DFT results

When Be3 Ir1 Mn2 (P6_3/mmc) is calculated with r2SCAN, the net magnetization is 0.00 Bohr magnetons per atom.